1. SrCa2N2 (P-3m1), ion: Ca, by: vacancy, directions: 1: r²SCAN (on a learned potential's structures, which DFT didn't relax again where its forces were small, with any size correction from that potential's own relaxations) activation energy for calcium vacancy hopping 0.67 eV